Calculated properties

* GdAlH6 [R-3m]: SevenNet-l3i5 (machine-learned potential) bulk modulus 68 GPa